With vdW-DF-cx, we obtain for monoclinic hafnium tantalum telluride HfTa$_2$Te$_6$ in C2/m a ρ$_{calc}$ of 9.01 g/cm3, an energy relative to competing phases of 42 meV/atom and a density of states at the Fermi level of 0.61 per eV per atom. With the study of a defect in DD-RSH-CAM (with r2SCAN's lattice and size correction), we obtain for a Cl interstitial (Cl$_{i}$) in 4H-silicon carbide in P6$_3$mc a donor ionisation energy E$_C$ − E$_D$ calculated with DD-RSH-CAM of 0.46 eV and a min(E$_T$ − E$_V$, E$_C$ − E$_T$) for the deepest defect level in DD-RSH-CAM of 0.46 eV. With r2SCAN+rVV10, we obtain for the (105) surface of AgZnInTe3 in I-42d (remark: perhaps lowered by a distortion) an E$_{surf}$ of 0.4 J m⁻². Calculations on tetragonal titanium tin oxide Ti$_2$Sn$_3$O$_{10}$ in P$\bar{4}$2$_1$m with DFT-HSE06 yield a theoretical smallest direct gap of 3.42 eV and a theoretical E$_g$ (with SOC) of 3.42 eV. With DFT-r2SCAN, we obtain for a (001)-oriented tetragonal intermetallic V$_3$PdCu surface in I4mm a non-dissociative O$_2$ adsorption energy with the r2SCAN functional of -0.97 eV. Calculations on orthorhombic praseodymium chromite with r2SCAN+rVV10, without spin-orbit coupling, averaged at 300 K, over all directions yield a mean hole effective mass m$_h$* of 4.64 m_0. With DFT-r2SCAN, we obtain for the (11-20) surface of NiAs-type PtSb in P63/mmc (remark: on (11−20), next to Pt) a kinetic barrier to dissociative adsorption of H$_2$S gas with the r2SCAN meta-GGA of 0.24 eV, a r2SCAN E$_{act}$ for H$_2$S_ads dissociation of 0.51 eV, an energy of the H$_2$S dissociation transition state with the r2SCAN functional of 0.237 eV and a r2SCAN energy of H$_2$S fragments coadsorbed on neighboring sites of -0.61 eV. Calculations on tetragonal Bi$_3$O$_2$S$_3$ in I4/mmm with r2SCAN+D4 yield a formation energy of -0.8 eV/atom. With r2SCAN+rVV10, we obtain for triclinic magnesium vanadium nitride Mg$_4$VN$_4$ in P$\bar{1}$ a formation energy of -1.1 eV/atom. With the study of a defect (r2SCAN, against HSE06's band edges, with one trapped carrier's self-interaction removed), we obtain for Ge replacing S (GeS) in rhombohedral ZnAlPS in R3m a ΔH$_f$ of the defect at E$_F$ = E$_{VBM}$ + E$_g$/2 in its most favorable growth limit of 2.34 eV. With DFT-r2SCAN, we obtain for cubic CdIn$_2$Se$_2$S$_2$ in F$\bar{4}$3m a formation energy of -0.8 eV/atom. Calculations on A15 Mo$_3$Pt with DFT-r2SCAN yield a ρ$_{calc}$ of 12.95 g/cm3, an energy relative to competing phases of 67 meV/atom, an E$_{coh}$ per atom of 5.73 eV/atom and a density of states at the Fermi level of 0.94 per eV per atom. Calculations on CaV4O9 in P4/n with r2SCAN+U yield a ρ$_{calc}$ of 3.73 g/cm3 and an energy relative to competing phases of 8 meV/atom. Calculations on a (130)-oriented orthorhombic intermetallic Mg$_3$RhSn surface in Cmcm with DFT-PBEsol yield an E$_{surf}$ of 1.0 J m⁻². With DFT-r2SCAN, we obtain for a (201)-oriented monoclinic intermetallic CaAu$_2$Sn$_3$ surface in C2/m a COOH adsorption energy using the regularized-restored SCAN (r²SCAN) functional of -1.49 eV, a HCOO adsorption energy using the regularized-restored SCAN (r²SCAN) functional of -3.33 eV and an adsorption energy of COOH relative to that of HCOO at the r²SCAN level of 1.836 eV. With DFT-r2SCAN, we obtain for the (10-14) surface of NaTaN2 in R-3m an IP of 4.2 eV. With DFT-r2SCAN, we obtain for the (0001) surface of TlLuTe2 in R-3m an E$_{surf}$ of 0.2 J m⁻². Calculations on tetragonal Nd$_2$Ti$_2$O$_5$Se$_2$ in I4/mmm with r2SCAN+rVV10 (remark: 4f moments left out) yield a total magnetic moment per atom of 0.0 μB per atom. With QSGW, we obtain for Ge2SiO6 in Ibam a theoretical energy gap of 9.3 eV. With r2SCAN+U, we obtain for monoclinic sodium nickel tin oxide Na$_2$NiSnO$_4$ in P2/m a ρ$_{calc}$ of 5.32 g/cm3 and an energy relative to competing phases of 9 meV/atom. Calculations on monoclinic Ba$_2$GeP$_2$ in P2$_1$/c with DFT-HSE06 yield a theoretical smallest direct gap of 1.19 eV and a theoretical E$_g$ (with SOC) of 0.94 eV. With the study of adsorption in HSE06+D4 (starting from r2SCAN's structures), we obtain for a (110)-oriented tetragonal titanium germanide Ti$_3$Ge surface in P4$_2$/n a H* adsorption energy ΔE$_{ads}$ (hybrid DFT, HSE06+D4) of -1.16 eV, a N* adsorption energy ΔE$_{ads}$ (hybrid DFT, HSE06+D4) of -2.32 eV and a hydrogen adsorption energy minus nitrogen adsorption energy using HSE06 with the D4 dispersion correction of 1.16 eV. With DFT-r2SCAN, we obtain for a (100)-oriented orthorhombic magnesium zinc oxide MgZn$_3$O$_4$ surface in Pmn2$_1$ an E$_{surf}$ of 1.3 J m⁻². With r2SCAN+rVV10, we obtain for rhombohedral molybdenum telluride Mo$_3$Te$_4$ in R$\bar{3}$ a shear elastic modulus of 16 GPa and a modulus of elasticity of 42 GPa.